Simulation summary

With optB88-vdW//r²SCAN+rVV10, we obtain for HfCl4 adsorbed on amorphous HfO2 with 6.7 F per nm² (1.19 nm² cell) (remark: not checked against measurements; includes a rearrangement of the surface; one patch of a glass that a learned potential made; the slab has a lower form) an E_ads of the molecule (negative = bound) of -1.64 eV.